vdW-DF-cx run on Li4ZnCuAl2 (space group Cmmm) (remark: doubtful: it includes the strain energy of another functional's geometry) finished: formation energy = -0.1 eV per atom
MACE-MPA-0 (machine-learned potential) run on Co5Al4Ge (space group P4/mmm) finished: shear modulus (Hill average) = 101.1 GPa, Young's modulus (Hill average) = 258.1 GPa, elastic constant C11 = 289.4 GPa, elastic constant C12 = 147.6 GPa, elastic constant C13 = 140.1 GPa, elastic constant C33 = 295.9 GPa
HSE06 run on BeZn3Te4 (space group P-4m2), +1.2% biaxial strain in the (100) plane finished: calculated band gap = 2.5 eV
rev-vdW-DF2 run on Sn2PtSe6 (space group P-31m), +0.75% biaxial strain in the (0001) plane (remark: without LO-TO splitting) finished: highest zone-center phonon = 224 cm⁻¹
AM05 run on SrBi2ZrO6 (space group R3), at 8 GPa finished: volume = 14 Å³ per atom
mBEEF run on ordered CsMg0.5Cd0.5Br3 (space group Fm-3m) finished: formation energy = -1.7 eV per atom
r2SCAN run on ordered Pb2ZnSe0.5Te2.5 (space group P3m1) (remark: doubtful: this method may have relaxed the cell to another structure than the given one) finished: hole mass (harmonic mean over directions) = 0.724 m_e
mBJ run on InAl2PAs2 (space group I-4m2) finished: electron effective mass = 0.18 electron masses
MACE-MPA-0 (machine-learned potential) run on TiAuZn (space group P63/mmc) finished: formation energy = -0.3 eV per atom
r2SCAN run on CaLaMg4 (space group Imm2), on the lattice of CaLaIn4 (remark: without LO-TO splitting) finished: highest zone-center phonon = 282 cm⁻¹
optPBE-vdW run on Nb4VCrC2N4 (space group Cm) finished: formation energy = -0.8 eV per atom
LDA run on ordered In0.5Ga0.5P0.5As0.5 (space group Pmm2), -3.6% uniaxial strain along [001] finished: calculated smallest direct gap = 0.420 eV
PET-OMat-S+D3(BJ) (machine-learned potential) run on MgHgZn3S5 (space group R3m) finished: volume = 21 Å³ per atom
LDA run on beta-gallium(II) sulfide (space group P63/mmc), +3.38% shear strain between [1-100] and [11-20] (remark: without LO-TO splitting) finished: highest zone-center phonon = 376 cm⁻¹; vs experiment: unstrained GaS (β, P63/mmc): highest zone-centre phonon = 360.7 cm⁻¹ (298 K, A1g mode, Raman)
r2SCAN+D3(BJ)-ATM run on ZnCdSn3O8 (space group Cm), +1.5% uniaxial strain along [010], other dimensions held finished: mean electronic relative permittivity = 3.990, long-wavelength refractive index (mean over directions) = 1.998
r2SCAN run on Nb2MoCo (space group P4/mmm), +2.4% uniaxial strain along [001] finished: magnetic moment = 0.3 μB per atom
r2SCAN+rVV10 run on ordered W0.75Mo0.25Se2 (space group P-6m2), -2.4% biaxial strain in the (0001) plane finished: energy relative to the unstrained cell = 18.48 meV/atom, mean in-plane stress, positive in tension = -6.203 GPa
HSE06+BSE run on Ga3SiCN3 (space group Pm) finished: refractive index at 589 nm with excitons = 2.439
HSE06 run on CdMg2O3 (space group P3m1) finished: calculated band gap = 2.5 eV
r2SCAN run on KAcTe2 (space group P63/mmc) finished: static dielectric constant = 11
PBEsol run on In4NPAs2 (space group R3m), -2% uniaxial strain along [1-100] (remark: without LO-TO splitting) finished: highest zone-center phonon = 495 cm⁻¹
AM05 run on NbMoGe2Si2 (space group Amm2) finished: volume = 15 Å³ per atom
HSE06 run on BeZn3S4 (space group P-4m2) finished: calculated band gap = 3.9 eV
r2SCAN run on Sc2Ti4C3 (space group C2/m) finished: density of states within about 0.2 eV of the Fermi level = 0.627 states/eV per atom